First-principles data

crystal  space group  method  theoretical energy band gap [eV]
Hg3TeI4  I-4m2, tetragonal  HSE06  1.41
PdNiSi2  Pmc2_1, orthorhombic  PBEsol  0.00